Task: estimate the DD-RSH-CAM result for O1 Si1 Y1 in R-3m, no. 166.
Answer: computed max. energy gap near EF 1.233 eV and computed energy separation between the highest filled and lowest empty states 1.233 eV